monoclinic ZrNb2Ga9 (C2/m) by DFT (PBEsol) => Nb–neighbour distance averaged over the 12 closest atoms 2.833 Å